Simulation summary

* amorphous mixed oxide of indium, gallium and zinc in the atomic proportions 1:3:2, O atom (bonded to 1 In, 1 Ga and 1 Zn; 2.59 Å from the defect) at an O vacancy (charge 0; the missing O was bonded to 3 In and 1 Ga; nearest metals Ga at 1.7 Å, In at 2.2 Å, In at 2.5 Å, In at 2.6 Å and Zn at 3.1 Å): r2SCAN (remark: such values missed their lab check; a learned potential made the glass) C_Q(¹⁷O) 5.61 MHz, quadrupolar asymmetry 0.13
* yttrium-doped wurtzite GaN (33.3% of cation sites), (0001) film, -2% biaxial strain, one Ga₃₂Y₁₆N₄₈ SQS: PBEsol (remark: not checked against measurements) thickness-mode electromechanical coupling coefficient kt² 5.5 %
* a-InGaZnO₄, O atom (bonded to 1 Ga and 2 Zn; 3.88 Å from the defect) at an O vacancy holding one H (charge -1; as H on metal; the missing O was bonded to 1 In and 3 Zn; nearest metals In at 1.4 Å, Zn at 2.2 Å, Zn at 2.4 Å, Zn at 3.0 Å and In at 3.2 Å): r2SCAN (remark: not checked against measurements; a learned potential made the glass; metals trap two of the electrons, and in HSE06 such forms are almost never as stable as charge +1; includes a lasting rearrangement of the glass; without the cell's charged background, about 0.2 eV higher per unit of positive charge; with the core hole its sign may differ) O 1s binding energy shift in the initial-state approximation, relative to the O mean in the pristine film -0.51 eV, initial-state O 1s core-level binding energy shift relative to the same atom in the defect-free structure -0.23 eV
* Si(110) with one H on every top Si atom after H→Br exchange of 4.8 per nm², 1.25 nm^2 surface supercell: r2SCAN+rVV10 (remark: this method missed its lab check on level shifts) valence band maximum of the slab's upper half relative to vacuum -5.53 eV, E_LUMO − E_vac for the upper half of the slab -4.33 eV
* carbon (C) (space group Fd3̄m, #227), recoil event initiated on the carbon sublattice, single 35.7 eV recoil event, 4 C nearest neighbours, 184-atom supercell at 0 K, initial velocity ~3° from [111] and 3° from the vector to one of those neighbours, aimed to miss the C atom 1.5 Å ahead by 0.1 Å: r2SCAN molecular dynamics residual C vacancy count 1, number of displaced atoms remaining (interstitial, off-site or antisite) 2, number of atoms relocated to another lattice site of their own species 0.00, final PKA displacement 0.1 Å
* gas-phase reaction Ru(EtCp)Me(CO)2 + H2 → RuHMe(CO)2 + EtCpH: ωB97M-V//PBE0-D3(BJ) (remark: not checked against measurements) ΔH(298 K) of reaction 228.6 kJ/mol, Gibbs energy change on reaction at 298 K and 1 bar 200 kJ/mol, Gibbs energy change on reaction at 500 K and 1 bar 181 kJ/mol, Gibbs energy change on reaction at 700 K and 1 bar 164 kJ/mol
* (101) face of α-cristobalite (SiO₂) bearing 4.9 single silanols (≡Si–OH) per square nanometre, reaction O-H* + NbCl5 → O-NbCl4* + HCl (first ligand exchange), slab area 1.63 nm² per cell: r2SCAN+rVV10 (remark: not checked against measurements) reactant Ead (negative for exothermic adsorption) -1.08 eV, energy of the separated products relative to the separated reactants -0.49 eV, overall reaction energy at the most favourable site found (isolated reactants → isolated products) -0.55 eV, reaction energy ΔE from non-interacting reactants to adsorbed products, desorption not included -0.97 eV, energy of desorption of the volatile reaction product 0.48 eV
* gas-phase reaction Al(N(CH3)2)2(EtCp) → Al(N(CH3)2)2 + EtCp: ωB97M(2)//PBE0-D3(BJ) (remark: not checked against measurements) enthalpy change for the reaction at 298 K 320.9 kJ/mol
* 2H-WS2 (space group P63/mmc), C on S's site next to N on S's site, 2H polytype, at the measured lattice, charge -1, atom: N with 1 C at 1.68 Å and 3 W at 2.04 Å, part of the defect: PBEsol ΔSCF on r2SCAN geometries (remark: such values missed their lab check) N 1s core-level shift with respect to N_S in the -1 charge state 1.24 eV
* 4H-carborundum, Si-site Ga (Ga_{Si}), 4H polytype, charge 0, spin 1/2, on the hexagonal site of Si, about C1 symmetry, nucleus: Ga with 4 C at 1.98 to 2.06 Å, part of the defect, 2.06 Å from the atom with the most spin: HSE06 (remark: the isotropic part lacks core polarization) Fermi contact term for ⁶⁹Ga -127 MHz, Ga-69 dipolar hyperfine constant A_dip (A∥ = A_iso + 2A_dip) 24.8 MHz
* NH₂/NH-terminated amorphous Si₃N₄ (4.3 NH₂/nm², 4.3 NH/nm²), reaction N-[C3H7Cl2Si]* + Hf(NMe2)4 → N-Hf(NMe2)3* + [C3H7Cl2Si]NMe2 (Hf(NMe2)4 = tetrakis(dimethylamido)hafnium) at a full inhibitor layer of trichloro(propyl)silane (bound by Si(nPr)Cl3 + H* → SiC3H7Cl2* + HCl; 2.6 per nm²), 1.16 nm² supercell, gas pressure 10 Pa: transition-state theory on HSE06-D3(BJ)//r2SCAN+rVV10 (remark: not checked against measurements; from a constrained structure, not a true saddle; its edge-sharing tetrahedra may be unusually reactive; one patch of a glass that a learned potential made; the final products' energy is unknown; the slab has a lower form; with estimated vibrations) log10(r_net / s⁻¹) per site at 150 °C, competing reactions neglected -68.4, log10(r_net / s⁻¹) per site at 250 °C, competing reactions neglected -56.6, log10(r_net / s⁻¹) per site at 350 °C, competing reactions neglected -48.6
* AlHBr* → AlH* + Br* on the Al-terminated Al₃Ta(110) surface: optB88-vdW//rev-vdW-DF2 (remark: the same calculation in rev-vdW-DF2 missed its lab check) forward activation barrier from the adsorbed reactant 0.47 eV